Task: estimate the DFT-LDA result for Sr2Pb4Te3Se3 (C2/m) (remark: doubtful: it includes the strain energy of another functional's geometry).
Answer: energy of mixing from SrPb2Te3 and SrPb2Se3 in the P-3m1 structure 22.37 meV/atom